Simulation summary

Within BEEF-vdW, TiSn2PtSe8 (P3m1) is found to have a calculated highest occupied to lowest unoccupied eigenvalue gap of 0.000 eV.